A 2D slab of ordered In0.5Ga0.5S in R3m (2-layer-thick film) was studied in PBE+D3(BJ) (remark: doubtful), where its electron affinity equals 4.84 eV. Substitutional arsenic on the tellurium site (As_{Te}) in a sheet of GaTe (1-in-18 replacement) was studied in HSE06 hybrid DFT (remark: doubtful), where its electron affinity equals 5.06 eV. Within DFT (PBE), ZnSiN2(11-20) in P3m1 (film 6.2 angstroms in thickness) is found to have an electron affinity of 4.13 eV. The (0001) surface of hexagonal diamond Si in P63/mmc (12.6 Å film, hydrogen-capped) was studied in DFT (PBE), where its electron affinity equals 3.82 eV.